DFT results

[r2SCAN] PuRh2 (Fd-3m), Pd substituting for Rh, 1 in 16 (remark: doubtful: it includes the strain energy of another functional's geometry): substitution energy E_sub = -1.79 eV